Calculated properties

formula  space group  theory  volume [Å³ per atom]
rhombohedral Hf3Co4Zn  R-3m, #166  r²SCAN  14.6
monoclinic ZnInGaTeS3  P2/m, #10  r²SCAN+rVV10  24.0
monoclinic Ag2SiF6  C2/m, #12  r²SCAN  13.0
monoclinic Ca2ZnAsN  P21/m, #11  r²SCAN+rVV10  19.3